First-principles data

When Mo2ZrVSe8 (Pmm2, orthorhombic) is calculated with r2SCAN+D3(BJ), the density of states N(E) averaged over approximately E_F ± 0.4 eV is 0.430 states/eV per atom, the spin polarization ratio near the Fermi energy is -10.85 % and the maximum spin magnetic moment on a single atom is 0.980 μ_B.
When SrPbMo2O8 (I-4, tetragonal) (uniaxial strain ε = -1.6% along [001]) is calculated with HSE06, the computed direct band gap is 4.721 eV, the energy difference ΔE with respect to the unstrained lattice is 0.986 meV/atom and the σ (uniaxial, tension positive) is -1.200 GPa.